Simulation summary

We ran DFT-PBE on Sr<sub>2</sub>N (R-3m) (on the lattice of Ba2N) and found that its electronic DOS in a window of about ±0.2 eV centered on the Fermi energy is 0.310 states/eV per atom and its ⟨v<sub>F</sub>⟩ is 5.036 10⁵ m/s.
We ran DFT-PBEsol on Zr<sub>3</sub>Pt (P6<sub>3</sub>/mmc) and found that its ΔE<sub>f</sub> is -0.4 eV per atom.
We ran DFT-PBE on ZrMn<sub>6</sub>Ga<sub>6</sub> (Immm) and found that its V/N is 14 Å^3/atom.
When O3-type NaCoO<sub>2</sub> (+1.6% uniaxial strain along [1-100]) is calculated with DFT-r2SCAN, the stress along the uniaxial loading direction (positive for tension) is 4.944 GPa.